Simulation summary

Task: estimate the r²SCAN result for tungsten substituting for cobalt at the coincidence interface between Si-terminated CoSi2(111) and β-Si3N4(0001) (most open Co site substituted (one solute per 0.49 nm²), 4:1 commensurate cells, misorientation 0°, Si3N4 strains -1.2% and -1.2%) (remark: not checked against measurements; an idealized interface, with no sites tried inside the Si3N4; depends on the coverage, as the cell is narrow).
Answer: segregation energy from its most stable form, off the lattice sites beside an empty Co site, in bulk CoSi2 (negative if bound) -1.18 eV

Task: estimate the r²SCAN result for Ti substituted on the Co sublattice at the Si-terminated CoSi2(111) ‖ Ta-terminated WC-type TaN(0001) coincidence interface (Co-site substitutional solute 1.2 Å off the interface plane, 1 solute per 0.86 nm², 7:12 surface-cell ratio, 10.9° in-plane rotation, TaN under -2.2% and -2.2% strain) (remark: not checked against measurements; an idealized interface, with no sites tried inside the TaN).
Answer: segregation energy from its most stable form, off the lattice sites beside an empty Co site, in bulk CoSi2 (negative if bound) 0.09 eV